Computed values

Crystal & Symmetry & Method & Result \\
\hline
Sn2GaY6 & P-62m, No. 189 & r²SCAN & ⟨q_Bader⟩(Y) 1.28 e; ⟨q_Bader⟩(Ga) -2.79 e; ⟨q_Bader⟩(Sn) -2.44 e \\
BiIn4Mg5 & P4/mmm, No. 123 & r²SCAN & ⟨q_Bader⟩(Mg) 1.42 e; ⟨q_Bader⟩(In) -1.40 e; ⟨q_Bader⟩(Bi) -1.48 e \\
GaBaNaS3 & Pnma, No. 62 & r²SCAN & ⟨q_Bader⟩(Na) 0.87 e; ⟨q_Bader⟩(Ba) 1.51 e; ⟨q_Bader⟩(Ga) 1.29 e; ⟨q_Bader⟩(S) -1.22 e \\
Sc4CO3 & Pm-3m & r²SCAN & ⟨q_Bader⟩(Sc) 1.73 e; ⟨q_Bader⟩(C) -2.27 e; ⟨q_Bader⟩(O) -1.55 e \\
UY3Cs4Se8 & R-3m, No. 166 & r2SCAN+rVV10 & ⟨q_Bader⟩(Cs) 0.77 e; ⟨q_Bader⟩(Y) 1.97 e; ⟨q_Bader⟩(U) 1.86 e; ⟨q_Bader⟩(Se) -1.36 e \\
SnLi5As3 & C2/c, No. 15 & r²SCAN & ⟨q_Bader⟩(Li) 0.87 e; ⟨q_Bader⟩(Sn) 0.66 e; ⟨q_Bader⟩(As) -1.67 e \\
Na2LaBiSe4 & P2/m & r2SCAN+rVV10 & ⟨q_Bader⟩(Na) 0.86 e; ⟨q_Bader⟩(La) 1.84 e; ⟨q_Bader⟩(Bi) 1.19 e; ⟨q_Bader⟩(Se) -1.19 e \\
Y13Lu3O24 & P1, No. 1 & r²SCAN & ⟨q_Bader⟩(Lu) 2.19 e; ⟨q_Bader⟩(Y) 2.21 e; ⟨q_Bader⟩(O) -1.47 e \\
Ga2NaKBr8 & R-3, No. 148 & r2SCAN+rVV10 & ⟨q_Bader⟩(K) 0.90 e; ⟨q_Bader⟩(Na) 0.88 e; ⟨q_Bader⟩(Ga) 1.40 e; ⟨q_Bader⟩(Br) -0.57 e \\
LiKTe & P4/nmm, No. 129 & r2SCAN+rVV10 & ⟨q_Bader⟩(K) 0.78 e; ⟨q_Bader⟩(Li) 0.88 e; ⟨q_Bader⟩(Te) -1.65 e \\
RhAgNaCl6 & P-31c, No. 163 & r²SCAN & ⟨q_Bader⟩(Na) 0.87 e; ⟨q_Bader⟩(Ag) 0.77 e; ⟨q_Bader⟩(Rh) 1.12 e; ⟨q_Bader⟩(Cl) -0.46 e \\
TmBi2O4Cl & P4/mmm & r²SCAN & ⟨q_Bader⟩(Tm) 2.26 e; ⟨q_Bader⟩(Bi) 1.89 e; ⟨q_Bader⟩(O) -1.32 e; ⟨q_Bader⟩(Cl) -0.78 e \\